First-principles data

We ran r²SCAN on K2CoAgH6 (P-3m1) and found that its ⟨q_Bader⟩(K) is 0.82 e, its ⟨q_Bader⟩(Co) is 0.42 e, its ⟨q_Bader⟩(Ag) is 0.20 e and its ⟨q_Bader⟩(H) is -0.38 e.

We ran r²SCAN on Ti2NiPd (Pm) and found that its formation enthalpy is -0.4 eV/atom.

We ran r²SCAN on Ca2Zn3Ga2 (C2/m) and found that its Ca 3d projected DOS at the Fermi level (states/eV per Ca atom) is 0.52, its Zn 3d projected DOS at the Fermi level (states/eV per Zn atom) is 0.011, its Ga 4s projected DOS at the Fermi level (states/eV per Ga atom) is 0.047 and its Ga 4p projected DOS at the Fermi level (states/eV per Ga atom) is 0.49.

We ran r2SCAN+rVV10 on Ba2AsSe4 (P21/m) and found that its Ba 5d projected DOS at the Fermi level (states/eV per Ba atom) is 0.079, its As 4s projected DOS at the Fermi level (states/eV per As atom) is 0.32, its As 4p projected DOS at the Fermi level (states/eV per As atom) is 0.18 and its Se 4p projected DOS at the Fermi level (states/eV per Se atom) is 0.43.

When La12Co6Al (Im-3) is calculated with r²SCAN, the number of electrons per f.u. not assigned to any atom is 0.60.

We ran r²SCAN on Gd3CuO6 (P-1) and found that its total magnetic moment per atom is 0.0 μ_B/atom.

When Y4PdGe8 (Pmm2) is calculated with r²SCAN, the real part of the dielectric function at 633 nm is -0.44 and the dielectric loss factor ε″ at 633 nm wavelength is 18.

When K2CaCeF8 (I-4m2) is calculated with r²SCAN, the ⟨q_Bader⟩(K) is 0.89 e, the ⟨q_Bader⟩(Ca) is 1.72 e, the ⟨q_Bader⟩(Ce) is 2.66 e and the ⟨q_Bader⟩(F) is -0.77 e.

When Ti6C2O2N (C2/m) is calculated with r²SCAN, the stiffness matrix element C44 is 124 GPa, the stiffness matrix element C55 is 142 GPa, the stiffness matrix element C66 is 128 GPa, the stiffness matrix element C15 is -12.4 GPa, the stiffness matrix element C25 is 4.2 GPa and the stiffness matrix element C35 is 1.5 GPa.

When Al2VBr8 (C2/m) is calculated with r2SCAN+U+rVV10, the mean V spin magnetic moment including the spin polarization it induces is 3 μB.

When YNi2Zn4 (P42/mnm) is calculated with r²SCAN, the shortest Ni–Zn distance is 2.45 angstrom and the shortest Y–Ni distance is 2.82 angstrom.

We ran r²SCAN on Pt2CuSn4 (R-3m) and found that its bulk modulus B is 105 GPa.